DFT results

InIr on amorphous HfO2; r2SCAN with HSE06 band edges (remark: a learned potential made the glass; doubtful); p-SBH 3.87 eV
V3Nb on amorphous HfSiO4; r2SCAN with HSE06 band edges (remark: a learned potential made the glass; doubtful); p-SBH 4.66 eV
Pm-3m Ti3AlN(100) on R-3m Bi2Se3(0001); r2SCAN+rVV10 with HSE06 band edges (remark: this method failed a lab check: a barrier's change between two metals on one substrate); p-SBH 0.550 eV
Im-3m Nb(110) on R-3m Bi2Se3(0001); r2SCAN+rVV10 with HSE06 band edges (remark: this method failed a lab check: a barrier's change between two metals on one substrate); p-SBH 0.792 eV
interface between Ga2Zr2O7 and 4H-SiC; r2SCAN with hybrid band edges (remark: a learned potential made the glass); hole injection barrier 2.28 eV
Ti3AlN(100) (Pm-3m) on top of TlBiS2(0001) (R-3m), coincidence cell 2; r2SCAN+rVV10 with HSE06 band edges (remark: this method failed a lab check: a barrier's change between two metals on one substrate); p-SBH 0.997 eV
Tc3Ni/Al2O3; r2SCAN with HSE06 band edges (remark: a learned potential made the glass; doubtful); p-SBH 4.05 eV
I4/m Nb4N5(100) on C2/m BiSe2(10-1); r2SCAN+rVV10 with HSE06 band edges (remark: this method failed a lab check: a barrier's change between two metals on one substrate); p-SBH 0.760 eV
W3Os/Al2O3; r2SCAN with HSE06 band edges (remark: a learned potential made the glass; doubtful); p-SBH 4.20 eV
RuW/SiO2; r2SCAN with HSE06 band edges (remark: a learned potential made the glass; doubtful); p-SBH 5.12 eV
interface between Sc2Zr2O7 and GaN; r2SCAN with hybrid band edges (remark: a learned potential made the glass); hole injection barrier 1.02 eV
interface between Y0.6Al0.4O1.29N0.14 and 4H-SiC; r2SCAN with hybrid band edges (remark: a learned potential made the glass); hole injection barrier 1.49 eV
interface between LaPO4 and GaN; r2SCAN with hybrid band edges (remark: a learned potential made the glass); hole injection barrier 1.06 eV
AuMg on amorphous Al2O3; r2SCAN with HSE06 band edges (remark: a learned potential made the glass; doubtful); p-SBH 4.93 eV
amorphous Ta0.7Si0.3O2.35 on 4H-SiC; r2SCAN with hybrid band edges (remark: a learned potential made the glass); hole injection barrier 2.48 eV
interface between Ta2Ti2O9 and 4H-SiC; r2SCAN with hybrid band edges (remark: a learned potential made the glass); hole injection barrier 2.08 eV
interface between Al0.8Mg0.2O1.02N0.25 and GaN; r2SCAN with hybrid band edges (remark: a learned potential made the glass); hole injection barrier 0.401 eV
Al(100) (Fm-3m) on top of PbS(100) (Fm-3m); r2SCAN+rVV10 with HSE06 band edges (remark: this method failed a lab check: a barrier's change between two metals on one substrate); p-SBH 0.601 eV
monolayer Bi2Te3 on TaC(100); r2SCAN+rVV10 with HSE06 band edges (remark: this method failed a lab check: a barrier's change between two contacts, against spectra); p-SBH 1.55 eV
NiV/Al2O3; r2SCAN with HSE06 band edges (remark: a learned potential made the glass; doubtful); p-SBH 4.09 eV
interface between Lu2O3 and GaN; r2SCAN with hybrid band edges (remark: a learned potential made the glass); hole injection barrier 1.10 eV
interface between Sc2Ti2O7 and 4H-SiC; r2SCAN with hybrid band edges (remark: a learned potential made the glass); hole injection barrier 2.15 eV
Zr3Al/ZrO2; r2SCAN with HSE06 band edges (remark: a learned potential made the glass; doubtful); p-SBH 4.23 eV
CoIr on amorphous ZrO2; r2SCAN with HSE06 band edges (remark: a learned potential made the glass; doubtful); p-SBH 3.20 eV
HfNb on amorphous ZrO2; r2SCAN with HSE06 band edges (remark: a learned potential made the glass; doubtful); p-SBH 4.12 eV
interface between Si0.7Ta0.3O1.84N0.2 and GaN; r2SCAN with hybrid band edges (remark: a learned potential made the glass); hole injection barrier 1.07 eV
P63/mmc Ti3SiC2(0001) on Fm-3m PbS(111); r2SCAN+rVV10 with HSE06 band edges (remark: this method failed a lab check: a barrier's change between two metals on one substrate); p-SBH 0.758 eV
NbIr(100) (P4/mmm) on top of Bi2O2Te(103) (I4/mmm), coincidence cell 2; r2SCAN+rVV10 with HSE06 band edges (remark: this method failed a lab check: a barrier's change between two metals on one substrate); p-SBH 0.704 eV
Cd3Mo/HfO2; r2SCAN with HSE06 band edges (remark: a learned potential made the glass; doubtful); p-SBH 4.02 eV
OsZr/HfO2; r2SCAN with HSE06 band edges (remark: a learned potential made the glass; doubtful); p-SBH 4.24 eV
Zr3Ir/HfO2; r2SCAN with HSE06 band edges (remark: a learned potential made the glass; doubtful); p-SBH 4.35 eV
Ta3Ru/ZrO2; r2SCAN with HSE06 band edges (remark: a learned potential made the glass; doubtful); p-SBH 3.90 eV